First-principles data

PBEsol run on ZnPb3Te4 (P-43m) (remark: doubtful: the cell and its end members may not have kept one structure) finished: mixing enthalpy with respect to F-43m ZnTe and F-43m PbTe = 46.61 meV per atom